Formula, Space group, System, Method, Remark, Result, experiment
monoclinic Co5Al6, "C2/m, #12", "point defect Fe_Co (14-fold site), 1 in 15", GGA-PBEsol, -, DOS within ~0.4 eV of EF 0.495 states/eV per atom, -
monoclinic BaBiSbO4, "C2/m, #12", -, rev-vdW-DF2, -, me* 2.19 m0, -
GaAl3As3Bi, R3m, -, HSE, -, crystal density 4.857 g/cm3; mean nearest-neighbor separation 2.512 Å; unit-cell edge length a 8.272 Å; length of lattice vector c 10.12 Å; average bond length from As to its 4 closest atoms 2.495 Å, -
monoclinic LiTlCl4, "C2/m, #12", "two-dimensional (2D) nanosheet, 3 layers", r2SCAN+D4, -, conduction band minimum below the vacuum level 5.79 eV, -
monoclinic Cu2CdGeS2Se2, "C2, #5", "point defect Zn_Cd, 1 in 4", r²SCAN, -, unit-cell edge length a 12.11 Å; b lattice parameter 5.574 Å; length of lattice vector c 5.587 Å; average nearest-neighbor distance at the 4-coordinate dopant site 2.453 Å; atomic volume change ΔΩ/Ω0 -1.489 %, -
tetragonal Ir4MgZnAl2, "I4/mmm, #139", -, OFR2, -, cell volume per atom 13.6 Å3/atom, -
monoclinic hafnium oxide(100) slab, "C2/m, #12", 10.3 Å film, HSE, -, conduction band minimum below the vacuum level 2.49 eV, HfO2 (phase not stated): electron affinity 2.7 eV
WMo, -, "film, in (100) orientation,, about 8 Å thick", rev-vdW-DF2, -, work function φ 4.25 eV, -
rhombohedral Sc4AgZn2Al(10-10) slab, "R-3m, #166", 5.5 Å film, r²SCAN, -, DOS within ~0.2 eV of EF 0.921 states/eV per atom, -
Au5CuBi, P4/mmm, -, HSE, -, DOS within ~0.4 eV of EF 0.294 states/eV per atom, -
Bi2Sb4S2Te7, P3m1, "neutral Sb vacancy (site 3 of 4), 45-atom cell", r2SCAN+D3(BJ), -, average outward displacement of the defect's nearest neighbors 0.469 Å; maximum host-atom displacement 0.486 Å, -
cubic NbMnIrAl, "F-43m, #216", -, r²SCAN, without LO-TO splitting, highest phonon wavenumber at q = 0 (without LO–TO splitting) 318 1/cm, -
tetragonal Zr2Ag, "I4/mmm, #139", "point defect Pb_Ag, 1 in 9", GGA-PBEsol, -, DOS within ~0.4 eV of EF 0.865 states/eV per atom, -
rhombohedral ZnMn3O7, "R-3, #148", -, HSE, not the ground state, computed width of the largest electronic gap close to EF 3.566 eV; computed HOMO-LUMO gap 3.566 eV; largest local spin magnetic moment μ_spin 2.733 μB, -
Pt2PdNi3, P3m1, "(11-20) surface, 5.3 Å film", HSE, doubtful: it includes the strain energy of another functional's geometry, surface energy 1.80 J m-2, -
Mg2Si, P-62m, "(10-10) surface, 12.2 Å film", GGA-PBEsol, -, work function φ 3.66 eV, -